{"compound": "RuAlCl6", "space_group": "R-3m", "system": "+2% uniaxial strain along [0001], other dimensions held", "method": "sX-LDA", "remark": "not the ground state", "magnetic moment [Bohr magnetons per atom]": 0.00}
{"compound": "Ti₄GePN₂", "space_group": "#187", "method": "PBEsol", "remark": "without LO-TO splitting", "highest phonon wavenumber at q = 0 (without LO–TO splitting) [1/cm]": 583}
{"compound": "Co₂Fe₃", "space_group": "#12", "system": "(001)-plane biaxial strain: -1.2%", "method": "MEAM (force field)", "wavenumber of the lowest-lying optical phonon at the Brillouin zone centre (negative if imaginary) [1/cm]": 102.9}
{"compound": "BaSrCa₂Bi₂O", "space_group": "#107", "method": "RS-DDH", "calculated band-gap energy [eV]": 1.21}
{"compound": "Ga4AlBN6", "space_group": "R3", "method": "r2SCAN+D4", "ΔHf [eV per atom]": -0.85}
{"compound": "SrSc₂TiO₆", "space_group": "#164", "method": "PET-OMAD-S (machine-learned potential)", "K0 [GPa]": 151}
{"compound": "TiGaAl₂", "space_group": "#139", "method": "LDA", "calculated band-gap energy [eV]": 0.00}
{"compound": "Li2Ge", "space_group": "Cmcm", "method": "r2SCAN", "wavenumber of the lowest-lying optical phonon at the Brillouin zone centre (negative if imaginary) [1/cm]": -39.36}
{"compound": "CdAl₃N", "space_group": "#221", "system": "in the unit cell of CdSc₃N", "method": "LDA (VWN)", "N(E) within ~0.2 eV of EF [states/eV per atom]": 0.511}
{"compound": "CdZn₄S₃Se₂", "space_group": "#160", "method": "r2SCAN", "volume [Å^3/atom]": 21.9}
{"compound": "CaMg₃", "space_group": "#194", "method": "mBEEF", "N(E) within ~0.2 eV of EF [states/eV per atom]": 0.477}
{"compound": "Nb5VC6", "space_group": "P-3m1", "method": "HSE06", "N(E) within ~0.4 eV of EF [states/eV per atom]": 0.321}
{"compound": "CaNiC2", "space_group": "Amm2", "method": "PBEsol", "K0 [GPa]": 122}
{"compound": "Sr₂SnI₆", "space_group": "#12", "system": "(001)-plane biaxial strain: -1.5%", "method": "PET-OMat-S+D3(BJ) (machine-learned potential)", "strain energy [meV per atom]": 1.399, "mean in-plane stress σ∥ (positive = tensile) [GPa]": -0.355}
{"compound": "Rb₂H₂S", "space_group": "#15", "system": "in the unit cell of K₂H₂S", "method": "HSE06", "calculated minimum direct energy gap [eV]": 4.710}
{"compound": "TiCu3", "space_group": "Pmmn", "system": "-1.5% uniaxial strain along [100], other dimensions held", "method": "PET-OMAD-S (machine-learned potential)", "remark": "without LO-TO splitting", "highest phonon wavenumber at q = 0 (without LO–TO splitting) [1/cm]": 288}